Computed values

crystal	functional	remark	negative base-10 logarithm of the acid dissociation constant at 25 °C
aqueous-phase conversion of [Pt(OH)₅(H₂O)]⁻ to [Pt(OH)₆]²⁻ with release of H⁺	PBE0-D3(BJ)/SMD//B3LYP-D4 with 12 explicit outer waters	the same calculation in ωB97M-V/SMD missed its lab check; the method's mean absolute error on like measurements is 2.2 log units	6.4